Computed values

PBEsol gives TiNbSi2 (space group Pmc21) a volume of 14.8 Å³/atom.